Simulation summary

| Crystal | Symmetry | Functional | Computed Eg (with SOC) [eV] |
|---|---|---|---|
| TaPdSe5 | Cmcm | DFT-HSE06 | 0.00 |
| WNi2Pt2 | C2/m | DFT-r2SCAN | 0.00 |